fluorinated monoclinic ZrO2(-111), with 18.0 F per nm², reaction Zr* + F* + CH3OH(g) → Zr(OCH3)* + HF(g) at a top Zr atom (originally bonded to 6 F; already out on the surface, 6.4 Å from its lattice site), in a rebuilt form of the surface, 1.33 nm² cell by ωB97M-V//r2SCAN+rVV10 (remark: not checked against measurements; includes a rearrangement of the surface; the surface has many rebuilt forms, and lower ones may exist; the surface is metastable, as it has a lower form) -> ΔE_uptake of the ligand 0.02 eV
α-AlF3(11-20) slab, reaction Al(C2H5)* + F* + Zn(C2H5)2(g) → Al(C2H5)2* + ZnF(C2H5)(g) at a top Al atom (originally bonded to 5 F), 1.39 nm² surface cell by RPBE//r2SCAN+rVV10 (remark: not checked against measurements; a state may be metastable) -> ΔE_uptake of the ligand 2.21 eV